Calculated properties

Calculations on the (001) surface of AuNiSn in I4/mmm (18.8 Å film) with DFT-r2SCAN yield a surface energy of 0.7 J/m².
Calculations on a neutral N vacancy in AlBN2 in P-4m2 (32-atom cell, from the pure elements) with MACE-MPA-0 (machine-learned potential) yield a formation energy of 4.0 eV.
With DFT-PBE, we obtain for the neutral Ge vacancy (site 1 of 4) in rhombohedral ordered Sn0.125Si0.375Ge0.5 in No. 160 (simulation box of 32 atoms) a density of states within about 0.4 eV of the Fermi level of 0.176 states/eV per atom.
With DFT-r2SCAN, we obtain for rhombohedral ordered Ge0.1Si0.9 in No. 160 (remark: doubtful: it includes the strain energy of another functional's geometry) a formation energy of 0.0 eV per atom.